Calculations on a Si atom (bonded to 3 N at 1.80 to 2.12 Å; 3.4 Å from the defect's centre; 6.3 Å into the amorphous Si3N4 from the interface) at an N vacancy (charge -2; spin moment 1 μB; 4.6 Å into the amorphous Si3N4 from the interface) in a stack of SiO2/Si3N4 with PBEsol ΔSCF on HSE06 geometries (remark: atoms' shifts narrowly missed their lab check; one small model of the interface; atoms move off their sites; the frozen core made Si's shifts 12% too large in test molecules) yield an initial-state part of the Si 2p shift (relative to the same atom without the defect) of -2.17 eV and a final-state (screening) part of the Si 2p shift (relative to the same atom without the defect) of -0.23 eV.

With ωB97M(2)//PBE0-D3(BJ), we obtain for gaseous FeI3 an energy of the broken-symmetry quartet relative to the sextet of 66.1 kJ/mol.

With optB88-vdW//r2SCAN+rVV10, we obtain for H2 adsorbed on AlN(0001), with NH2 on three in four of the top Al atoms and NH3 on the rest, carrying the product of N-H* + Mo(NtBu)2(NMe2)2 → N-Mo(NtBu)2(NMe2)* + HNMe2 (in-plane cell area 1.00 nm²) (remark: not checked against measurements; the polar slab has an unscreened field; the precursor's own reaction is doubtful) a molecular adsorption energy (negative if bound) of -0.13 eV.

With ωB97M-V without VV10//ωB97X-D3(BJ), we obtain for gaseous Zn(allyl)2 (name: bis(allyl)zinc) a dipole moment of 0.99 D.

With RPBE//rev-vdW-DF2, we obtain for the reaction Co(CH3C(O)CHC(CH2)O)(acac)* → Co(acac)* + CH3C(O)CHC(CH2)O* on Si-terminated CoSi2(111) (acac: acetylacetonate) (remark: this method puts whole depositions too far uphill) a reaction energy (each species adsorbed separately) of -1.00 eV.

Calculations on an Cu-atom interstitial in amorphous SiCN:H film material with hydrogen concentration of 21 at.% (in charge state -1, E_F = (E_VBM + E_CBM)/2, averaged over the most favourable site per cell) with PBEsol on r2SCAN geometries (remark: not checked against measurements; the glass is a bond-switching model; the guest binds to a flaw of the glass in some cells; the glass settled further in some cells) yield a solution energy (against bulk Cu) of 0.85 eV and a solution energy (against a free Cu atom) of -3.23 eV.

With HSE06-D3(BJ) on r2SCAN+rVV10 geometries, we obtain for one H2 molecule on free-standing monolayer 1H-MoS2 with one Mo vacancy (remark: r2SCAN+rVV10 missed its lab check on the few such cases measured; one such state, which may not be the lowest) an energy relative to the free gas (dissociated and chemisorbed) of -1.38 eV.

Calculations on the gas-phase reaction SiH3N(CH3)2 → SiHN(CH3)2 + H2 with r2SCAN+rVV10//PBE0-D3(BJ) (remark: the same calculation in ωB97M-V missed its lab check on main-group barriers) yield an activation enthalpy at 298 K (one step) of 237.1 kJ/mol.

Calculations on the reaction Mo(PhEt)2 → Mo(PhEt)* + PhEt (with further changes of bonds; Mo(PhEt)2 = bis(ethylbenzene)molybdenum) on Si(100)-(2×1):H with one H per dimer atom (1.18 nm² slab cell, gas phase at 10 Pa) with transition-state theory on r2SCAN+rVV10 (remark: this method missed its lab check on sticking probabilities; a lower path may exist; an electron probably moves on adsorption; crowded by its periodic images; from a constrained structure, not a true saddle; with estimated vibrations) yield a Arrhenius activation energy of the reaction from the adsorbed state (250 °C) of 2.09 eV, a log10 of the prefactor of the reaction from the adsorbed state in s⁻¹ (250 °C) of 12.3 and a log10 of the rate constant of the reaction from the adsorbed state in s⁻¹ (250 °C) of -7.8.

With PBEsol ΔSCF on r2SCAN+rVV10 geometries, we obtain for an N atom (bonded to 2 C and Zr, and to Ru of the surface; one of 2 alike) of intact adsorbed Zr(NMe2)4 on bare (110) face of RuAl (1.00 nm⁻² coverage) (remark: not checked against measurements) a core-level N 1s binding-energy shift (relative to N bonded to 2 C and Zr in gaseous Zr(NMe2)4, after adding the adsorbate-free surface's work function) of 0.44 eV.

With LDA on r2SCAN+rVV10 geometries, we obtain for a free-standing (001) film of 6 cation layers cut from tetragonal (P42/nmc) ZrO2 (indexed on a 3.6 × 3.6 × 5.2 Å cell, with 1 NH3 taken up on each face per 26 Å² cell) (remark: not checked against measurements) an energy of the crystal that it was cut from relative to the bulk monoclinic (P21/c) phase of 54.7 meV per cation.

Calculations on Sc segregated to the Σ7 (21-30)[0001] symmetric tilt GB in hexagonal close-packed Ru (dopant on Ru site, 3.28 dopant atoms/nm²) with r²SCAN yield a shortest Sc-Ru distance of 2.76 Å, a Bader charge of the Sc solute of 1.61 e and an expansion normal to the boundary, relative to the clean one of 0.16 Å.